Calculations on a gain peak (mostly the O-H stretch of weakly hydrogen-bonded OH bonded to Si) in the infrared difference spectrum (after less before, reacting groups only, field normal to the surface, 20 cm-1 line width) of the step O-H* + SiH2I2 → O-SiH2I* + HI on (101)-oriented alpha-cristobalite SiO2 with 4.9 Q3 Si-OH surface sites per nm² (lateral cell size 1.6 nm²) with r2SCAN+rVV10 (remark: such values missed their lab check in r2SCAN+rVV10; the product may have lower forms) yield a harmonic frequency ω of 3693 cm^-1.